La7ScNb24O72 (P1), no spin
functional: r2SCAN meta-GGA
average volume per atom: 14 Å^3/atom

MoN2 (P-6m2), Po on N's site
functional: the study of a defect (r2SCAN, against HSE06's band edges)
mid-gap defect formation energy in the most favourable chemical-potential limit: 11.68 eV

HgZnO2 (No. 166), temperature: 300
functional: r2SCAN meta-GGA
maximum directional lattice thermal conductivity at room temperature from the Boltzmann transport equation with r2SCAN: 11.09 W/mK
lattice contribution to the thermal conductivity at room temperature (directional average, single isotope per element, r2SCAN + BTE): 8.06 W/mK
four-phonon scattering fraction for heat-carrying modes at room temperature from the Boltzmann transport equation with r2SCAN: 9.2 %
phonon mean free path at which the normalized cumulative κL reaches 0.5 (BTE with r2SCAN, T = 300 K): 24.3 nm
a-axis lattice thermal conductivity at room temperature (r2SCAN, phonon BTE): 6.44 W/mK
κ_lat,b (300 K, BTE, r2SCAN): 6.44 W/mK

YAgBi2 (No. 129), (112) facet
functional: r2SCAN+rVV10
work function Φ: 4.3 eV

cubic double perovskite Ba2ZnWO6, (110) facet
functional: r2SCAN meta-GGA
VBM depth below vacuum: 5.8 eV

Pb2CdO2I2 (No. 12)
functional: r2SCAN+rVV10
total magnetic moment per atom: 0.0 μ_B/atom

Sr3B2S6 (No. 15)
functional: an estimate of Ce³⁺'s light (r2SCAN+U ΔSCF and a learned potential's force constants)
estimated Stokes shift of the Ce³⁺ emission: 0.20 eV
estimated bandwidth of each component of the Ce³⁺ emission doublet at room temperature: 174 meV

Sc4AsS3 (No. 139)
functional: r2SCAN meta-GGA
total magnetic moment per atom: 0.0 μ_B/atom